First-principles data

Mg3MnZn2O6 (P3m1, No. 156) (P3m1 configuration, 12% heteroatomic pairs) was studied in DFT (r2SCAN), where its E_form equals -2.3 eV per atom.

Within GFN1-xTB (tight binding), ordered W0.25Mo0.75S2 (P-6m2, No. 187) (remark: doubtful: it relaxed to a cell whose proportions differ from the given one's by over 8%) is found to have an effective mass of electrons of 0.90 mₑ.

Within DFT (PBEsol), InAl2Sb3 (P3m1, No. 156) (uniaxially strained by +0.5% along [0001]) is found to have a lowest ω_opt(Γ) (< 0 if imaginary) of 35.75 cm⁻¹.

Within HSE06@PBE, Sn3S4Se2 (P3m1, No. 156) ((0001) plane strained biaxially by +3.6%) is found to have a theoretical bandgap energy of 1.1 eV.